Calculated properties

Within r²SCAN+rVV10 with HSE06 band edges, a Ru interstitial (Ruᵢ) in alpha-diarsenic triselenide (remark: a lower state may be missing; less sure for a partly filled d or f shell; a charge may not be stable) is found to have a (2+/+) thermodynamic transition level above the valence band edge of 0.88 eV, a (2+/+) thermodynamic transition level below the conduction band edge of 1.12 eV, a (+/0) thermodynamic transition level above the valence band edge of 0.99 eV, a (+/0) thermodynamic transition level below the conduction band edge of 1.01 eV, a (0/−) thermodynamic transition level above the valence band edge of 1.21 eV and a (0/−) thermodynamic transition level below the conduction band edge of 0.78 eV. Within DFT-HSE06, a Ni substitutional on Hf (Ni_{Hf}) in monoclinic hafnium(IV) oxide (charge -2, spin 1, about C1 symmetry, nucleus: O with 2 Hf at 1.99 to 2.01 Å and 1 Ni at 2.05 Å, 2.05 Å from the atom with the most spin) (remark: the sign means little, as η is near 1) is found to have a CQ(¹⁷O) of -0.84 MHz and a η_EFG of 0.96. Within DFT-HSE06, an O vacancy in a stack of amorphous SiO2 between Ru(0001) electrodes with 1.1 more O per nm² (8.0 Å from the electrode's outer plane at interface 2, in the amorphous SiO2, at a site bonded to 2 Si, 10.5×10¹³ per cm²) (remark: one site in one model; run without spin) is found to have a defect charge state q at the Fermi level of the electrode of 0.00 e, a Bader electrons gained by the electrode from the defect of -0.01 and a shortest Si···Si distance across the vacancy site of 2.45 Å. Within CCSD(T)//ωB97X-D3(BJ), the gas-phase oxidative addition RhCp + CH4 → RhH(CH3)Cp (remark: the same calculation in ωB97M-V missed its lab check on activation energies; DFT didn't confirm the whole path; part of the path wasn't followed, so the barrier may be higher; its basis overbinds saddles with such heavy atoms, so the barrier is probably too low) is found to have a relative enthalpy of the triplet transition state for step 2 of 2 at 298 K (separated reactants = 0) of 8.6 kJ/mol. HfCl4 adsorbed on a full inhibitor layer of pivalic acid (bound by tBuCOOH + NH2* → C5H9O2* + NH3; 3.4 per nm²), less one molecule per cell, on NH₂/NH-terminated amorphous Si₃N₄ (4.3 NH₂/nm², 4.3 NH/nm²) (10 Pa gas pressure, 1.16 nm² cell) was studied in transition-state theory on optB88-vdW//r²SCAN+rVV10 (remark: not checked against measurements; one patch of a glass that a learned potential made; the slab has a lower form; with estimated vibrations), where its lg θeq for molecular adsorption at 250 °C, with no reactions considered equals -1.7. Within harmonic transition-state theory on rev-vdW-DF2, *CF₃C(O)₂CHC(O)CF(O)O → *CF₃C(O)₂CHC(O)CFO + *O over Cu(111) (remark: this method missed its lab check on barriers) is found to have a log10(kf/s⁻¹) at 200 °C of 11.1, a log10(kf/s⁻¹) at 300 °C of 11.4, a log10(kf/s⁻¹) at 400 °C of 11.7 and a base-10 logarithm of the per-site reverse rate constant in s⁻¹ at 300 °C and unit coverages of 5.9. Within LAK ΔSCF on r²SCAN geometries, a Ga atom (neighbours O at 1.87, 1.88 and 1.97 Å; H at 1.57 Å; nearest metal Ga at 3.07 Å; 1.57 Å from the defect) at interstitial H (charge -1; as H on metal; nearest metals Ga at 1.6 Å, Ga at 2.2 Å, Ga at 2.5 Å, Ga at 2.6 Å and Ga at 3.2 Å) in Ga₂O₃ with an amorphous structure (remark: not checked against measurements; a learned potential made the glass; usually not the lowest form at this charge; includes a lasting rearrangement of the glass; without the cell's charged background, about 0.2 eV higher per unit of positive charge) is found to have a core-electron binding energy shift ΔCEBE of Ga 2p from the Ga mean in the defect-free film of 0.11 eV. the deprotonation of [Ag(OH)(H₂O)] to [Ag(OH)₂]⁻ and H⁺ in aqueous solution was studied in ωB97M-V/SMD//B3LYP-D4 with no outer waters and a literature proton hydration energy (remark: this method missed its lab check; the method's mean absolute error on like measurements is 4.1 log units), where its acidity constant pK_a at 25 °C equals 11.5 and its standard reaction free energy ΔG° at 25 °C equals 65.5 kJ/mol. An In atom (neighbours O at 2.07, 2.10, 2.15, 2.19, 2.32 and 2.39 Å; nearest metal In at 3.20 Å; 3.29 Å from the defect) at interstitial H (charge 0; as H on metal; nearest metals Zn at 1.7 Å, Zn at 1.7 Å, Ga at 2.8 Å, In at 3.1 Å and In at 3.2 Å) in amorphous phase of InGaZnO₄ (3 K/ps quench) was studied in HSE06 on r²SCAN geometries (remark: a learned potential made the glass; the structure isn't a minimum in HSE06; this form is never the stable one in HSE06), where its s-channel spin population in the atom's projector augmented-wave sphere equals -0.002 electrons, its p-projected spin density integrated over the atomic PAW sphere equals -0.002 electrons and its spin-up minus spin-down d occupation in the atom's PAW sphere equals 0.001 electrons. Within transition-state theory on rev-vdW-DF2//r²SCAN+rVV10, the reaction Ru(tmm)(CO)3 → Ru(tmm)(CO)2* + CO (Ru(tmm)(CO)3 = tricarbonyl(trimethylenemethane)ruthenium) at a full inhibitor layer of butylphosphonic acid (bound by BuPO3H2 + OH* → PC4H10O3* + H2O; 3.4 per nm²) on amorphous TiO2 with 4.1 OH per nm² (1.46 nm² cell, gas at 10 Pa) (remark: not checked against measurements; one patch of a glass that a learned potential made; with estimated vibrations) is found to have a log10 of the net turnover frequency in s⁻¹ at 150 °C, neglecting competing reactions of -22.9, a log10 of the net turnover frequency in s⁻¹ at 250 °C, neglecting competing reactions of -18.7 and a log10 of the net turnover frequency in s⁻¹ at 350 °C, neglecting competing reactions of -15.8. Within ωB97M-V//ωB97X-D3(BJ), gaseous PMe⁺ (cation of: methylphosphorus) is found to have a multiplicity of the most stable spin state of 2. gaseous CoCl2⁺ (quintet, cation of: cobalt dichloride) was studied in ωB97X-D3(BJ), where its zero-point energy equals 0.066 eV. A free-standing (111) slab, 0.44 nm thick, of cubic elemental rhodium (Rh) (Fm3̄m) (2 monolayers, 300 K, transport along [12̄1]) was studied in PBEsol on rescaled r²SCAN geometries (remark: not checked against measurements; the relaxation wasn't fully converged), where its ballistic conductance per unit width equals 11.6 G₀/nm, its area-specific ballistic conductance G_bal/A equals 2.06 ×10¹⁵ S/m², its area-normalized ballistic conductance relative to bulk equals 0.887 and its electrical conductivity normalized to the bulk value for the same constant relaxation time equals 0.671. Within r²SCAN+rVV10, the band of the bend of OH bonded to Si (4 modes per cell) at the reacting site after the step O-H* + SiMe3Cl → O-SiMe2Cl* + CH4 on (101) surface of α-cristobalite SiO₂ with 4.9 Q³ silanols/nm² (lateral cell size 1.6 nm²) (remark: such values missed their lab check in r2SCAN+rVV10; the product may have lower forms) is found to have a lowest harmonic frequency in the band of 861 cm⁻¹, a ν̃_harm of the band's highest-wavenumber component of 917 cm⁻¹, a harmonic wavenumber for polarization perpendicular to the surface of 898 cm⁻¹ and a harmonic frequency ω as probed by a surface-parallel IR field of 883 cm⁻¹. A Ni substitutional on Si (Ni_{Si}) in sinoite (disilicon dinitride oxide) (most favourable atomic arrangement for each defect charge) was studied in DFT-HSE06 (remark: the spin is unsure; the supercell may bias an open shell's anisotropy; not checked against measurements), where its formation energy sensitivity to equibiaxial tensile strain in the (001) plane for the defect with charge 0, ∂E_form/∂ε equals -115 meV/% and its slope of defect formation energy vs. axial tensile strain, uniaxial stress in the [100] direction, q = 0 equals -63 meV/%. An O atom (bonded to 3 In and 1 Ga; 3.77 Å from the defect) at interstitial H (charge +1; as a hydroxyl; nearest metals Zn at 2.5 Å, Zn at 2.6 Å, Ga at 2.7 Å, In at 2.7 Å and In at 2.9 Å) in amorphous In-Ga-Zn oxide (In:Ga:Zn = 2:2:1) was studied in LAK on r²SCAN geometries (remark: such values missed their lab check; a learned potential made the glass), where its oxygen-17 quadrupolar coupling C_Q equals -1.56 MHz. Within transition-state theory on rev-vdW-DF2//r²SCAN+rVV10, the reaction C4H7O* + H2 → butanal + H* at a full inhibitor layer of butanal (bound by butanal → C4H7O* + ½ H2; 5.9 per nm²) on pristine Mo(110) (10 Pa gas pressure, 1.54 nm² cell) (remark: r2SCAN+rVV10 missed its lab check on layers' densities and losses; a lower path may exist; the reference surface relaxed to a lower form; the saddle may be that of another motion) is found to have a log10 of the backward rate constant (s⁻¹) at 250 °C of -0.6 and a log10 of the reaction probability per impingement at T = 250 °C of -10.8. the reaction SiFN(CH3)2* → SiN(CH3)2* + F* on Si-terminated C49-TiSi2(021) (axes a < c < b) was studied in harmonic transition-state theory on rev-vdW-DF2 (remark: this method missed its lab check on barriers), where its log10(kf/s⁻¹) at 200 °C equals 5.3, its log10(kf/s⁻¹) at 300 °C equals 6.8, its log10(kf/s⁻¹) at 400 °C equals 8.0 and its base-10 logarithm of the per-site reverse rate constant in s⁻¹ at 300 °C and unit coverages equals 4.4. gaseous NbOBr (name: bromooxoniobium) was studied in ωB97M-V without VV10//ωB97X-D3(BJ), where its μ equals 4.60 D. an O vacancy with added NH near the interface of amorphous HfO₂ on amorphous In₂O₃ (within non-crystalline HfO₂, 5.4 Å from interface no. 1) was studied in DFT-HSE06 (remark: one site in one model), where its net spin magnetic moment in charge state +1 equals 1 Bohr magnetons and its maximum Hirshfeld spin moment on a single atom (N), charge state +1 equals 0.73 Bohr magnetons. gaseous Zn(CH2tBu)Cl (name: chloro(neopentyl)zinc) was studied in ωB97X-D3(BJ), where its zero-point energy equals 4.110 eV. Within DFT-r2SCAN, an O atom (bonded to 2 Ga and 1 Zn; to 3 Ga and 1 Zn without the defect; 2.90 Å from the defect) at an O vacancy (charge 0; the missing O was bonded to 3 Ga; nearest metals Ga at 1.4 Å, Ga at 1.5 Å, Ga at 2.1 Å, Ga at 3.2 Å and Ga at 3.3 Å) in amorphous Ga-Zn oxide (Ga:Zn = 5:1) (remark: such values missed their lab check; a learned potential made the glass) is found to have an oxygen-17 quadrupolar coupling C_Q of 3.47 MHz and a quadrupolar asymmetry of 0.52. Within RPBE, a Si-site vacancy (V_{Si}) in orthorhombic zirconium disilicide (ZrSi₂) (Cmcm) (remark: the same calculation in r2SCAN missed its lab check on diffusion in compounds) is found to have a migration energy along a of 1.18 eV, an activation energy for diffusion along a (formation + migration), stoichiometric crystal at 300 °C of 2.20 eV, a migration barrier along the a axis relative to the lowest metastable state on the path of 0.73 eV, a migration barrier along b of 1.50 eV, a Qb (formation plus migration), stoichiometric composition at 300 °C of 2.52 eV and a migration barrier along c of 0.34 eV. Within r²SCAN-D4//ωB97X-D3(BJ), gaseous MoF4Cl (name: chlorotetrafluoromolybdenum) (remark: not checked against measurements) is found to have a vertical IP of 9.58 eV, an adiabatic ionisation energy of 9.38 eV, an electron affinity at the fixed neutral geometry of 2.23 eV, an EA (adiabatic) of 3.23 eV and a VDE of the anion of 3.61 eV.